Calculations on aqueous Ge–Ge bond scission in the Ge model cluster Ge(GeH3)(OH)2–GeH3 by HF (explicit solvation by 4 further H2O, 1 mol dm⁻³ etchant, by an associative mechanism) with r²SCAN-D4/SMD//B3LYP-D4 (remark: this method missed its lab check; ωB97M-V's barriers for Ge and SiGe are far above those from measured etch rates) yield a Gibbs energy barrier at 25 °C (largest rise from the reactants or any minimum reached first) of 121.4 kJ/mol and a log10 of the Eyring rate per bond in s⁻¹ (25 °C, 1 mol/L of etchant) of -8.5.

With r²SCAN-D4/SMD//B3LYP-D4, we obtain for the OH⁻-induced splitting of the Si–Si linkage in SiH(SiH3)F-SiH3 (a molecular model of silicon) in water with N(CH3)4⁺ present (3 additional explicit water molecules, 1 M preassociated etchant, associative pathway) (remark: this method missed its lab check) a Gibbs energy barrier at 25 °C (largest rise from the reactants or any minimum reached first) of 33.1 kJ/mol and a log10 of the Eyring rate per bond in s⁻¹ (25 °C, 1 mol/L of preassociated etchant) of 7.0.